Simulation summary

TiAlN₂ (I4₁/amd), substitutional Sn impurity at the N site, an ordered alloy by PBEsol on r2SCAN geometries (remark: not checked against measurements) -> dissolution energy of Sn with bulk Sn and N₂ as reference states 13.17 eV
titanium trialuminide (TiAl₃) (I4/mmm), substitutional Li impurity at the Al site, the lowest of the inequivalent sites by r2SCAN (remark: not checked against measurements) -> solution energy of Li relative to bulk Li and bulk Al 1.24 eV
hydrogen-free a-SiOC containing 9 at.% carbon (Si₄₂C₁₀O₆₄ cell), one Xe atom, at one cell's lowest site, centred 3.55 Å from the nearest atom of the undisturbed glass, closest contact Xe to O 3.56 Å by PBE0-D3(BJ) on r2SCAN+rVV10 geometries (remark: not checked against measurements; the glass is a bond-switching model) -> insertion energy (from the gas phase, negative when bound) -0.49 eV
one Ge interstitial in FSG (SiOF) with 7% F, charge +1, Fermi level at mid-gap, mean over cells' lowest sites by r2SCAN (remark: not checked against measurements; the glass is a bond-switching model) -> E_sol (ref. bulk Ge) 3.02 eV, solution energy relative to an isolated Ge atom -0.85 eV
lithium interstitial in amorphous Al₂SiO₅, charge +1, Fermi level at mid-gap, mean over cells' lowest sites by r2SCAN (remark: not checked against measurements; a learned potential made the glass) -> E_sol (ref. bulk Li) -2.52 eV, solution energy relative to an isolated Li atom -4.10 eV
one Ru interstitial in FSG (SiOF) with 7% F, charge -1, Fermi level at mid-gap, mean over cells' lowest sites by r2SCAN+rVV10 on r2SCAN geometries (remark: not checked against measurements; the glass is a bond-switching model) -> E_sol (ref. bulk Ru) 6.63 eV, solution energy relative to an isolated Ru atom -0.04 eV
Si₃₆F₈O₆₈ model of FSG (SiOF) containing 7 atom % F, one Cl2 molecule, at one cell's lowest site, centred 2.92 Å from the nearest atom of the undisturbed glass, closest contact Cl to O 3.16 Å by rev-vdW-DF2 on r2SCAN+rVV10 geometries (remark: not checked against measurements; the glass is a bond-switching model) -> insertion energy (from the gas phase, negative when bound) -0.47 eV
amorphous AlN, one Ar atom, at one cell's lowest site, centred 1.99 Å from the nearest atom of the undisturbed glass, closest contact Ar to N 2.60 Å by r2SCAN on r2SCAN+rVV10 geometries (remark: not checked against measurements; a learned potential made the glass; bonds of the glass change) -> insertion energy (from the gas phase, negative when bound) 2.51 eV
an extra In atom in amorphous SiO2 with one OH group to six Si, charge +3, Fermi level at mid-gap, mean over cells' lowest sites by HSE06 on r2SCAN geometries (remark: not checked against measurements; the glass is a bond-switching model; the glass settled further in some cells) -> solution energy relative to an isolated In atom 2.90 eV
scandium trialuminide (Al₃Sc) (Pm-3m), Cl at an interstitial site, most stable site, Cl taken from Cl2 gas by PBEsol on rescaled r2SCAN geometries (remark: not checked against measurements) -> E_sol (no ZPE) 3.15 eV, heat of solution with the ZPE correction calculated in r2SCAN 3.17 eV
TiB2 (P6/mmm), interstitial Co by optB86b-vdW on r2SCAN geometries (remark: not checked against measurements; may not be converged with the cell's size) -> dissolution energy of Co, referenced to bulk Co 6.82 eV
organosilicate glass (SiCOH) with CH2 as a quarter of its bridges (modelled as Si32C16O48H32), one N2 molecule, at one cell's lowest site, centred 2.7 Å from the nearest atom of the undisturbed glass, closest contact N to H 2.58 Å by r2SCAN on r2SCAN+rVV10 geometries (remark: not checked against measurements; the glass is a bond-switching model) -> insertion energy (from the gas phase, negative when bound) -0.05 eV
phosphorus interstitial in amorphous Ta₃₆Si₁₄N₅₀, relaxed from the largest voids, mean over sites by r2SCAN (remark: not checked against measurements; a learned potential made the glass; the glass settled further at some sites) -> E_sol (ref. bulk P) 0.39 eV
SiO₂ glass, one H2O molecule, at one cell's lowest site, centred 2.69 Å from the nearest atom of the undisturbed glass, closest contact H to O 2.06 Å by rev-vdW-DF2 on r2SCAN+rVV10 geometries (remark: not checked against measurements; a learned potential made the glass) -> insertion energy (from the gas phase, negative when bound) -0.36 eV
NiAl (Pm-3m), Co on Al's site by r2SCAN (remark: not checked against measurements) -> solution energy of Co relative to bulk Co and bulk Al 1.52 eV
Mo3Al (Pm-3n), Cl trapped at a vacancy of Mo, Cl next to 3 Al and 6 Mo, including the vacancy's formation, Cl taken from Cl2 gas, removed Mo referred to the pure element by PBEsol on rescaled r2SCAN geometries (remark: not checked against measurements) -> E_sol (no ZPE) 3.46 eV, heat of solution with the ZPE correction calculated in r2SCAN 3.49 eV